Tl2AgUSe4 (P2/m) by r2SCAN+rVV10 shifted to the HSE06 gap => principal refractive index at 589 nm (30° from a) 3.40, refractive index at 589 nm for light polarized along b 3.55, 589 nm refractive index for polarization 13° off the c-axis 4.19
NaEu(SeO4)2 (P-1) by r²SCAN => Eu local moment 5.99 Bohr magnetons
FeZr(PO4)3 (Pna21) by r2SCAN+U => magnetization M 0.00 μ_B/atom
Ba2GaSbO (P21/m) by r2SCAN + SOC => spin-splitting energy ΔE (VB) 0.00 meV, valence-band linear Rashba/Dresselhaus spin-splitting coefficient 0.00 eV Å, magnitude of the conduction-band spin splitting 0.00 meV, linear spin-splitting coefficient of the conduction band 0.00 eV Å
BaMg2Zn (Cmcm) by r²SCAN => CIE L* 83, a* coordinate in CIELAB color space 1, CIE b* -1, CIELAB chroma C* 2
Y2In3Sn3 (Pmmm) by r²SCAN => elastic constant C44 26.5 GPa, elastic constant C55 19.5 GPa, elastic constant C66 24.3 GPa
Ag4Zn (C2/m) by r²SCAN => electric field gradient (EFG) Vzz at zinc nuclei -1.22 ×10²¹ V/m², Zn-site field-gradient asymmetry parameter 0.69, absolute value of the nuclear quadrupole coupling constant of zinc 3.60 MHz, highest ν_NQR(Zn) 1.00 MHz
Sc3RhO6 (R-3) by r²SCAN => splitting of the top two valence bands 0.04 eV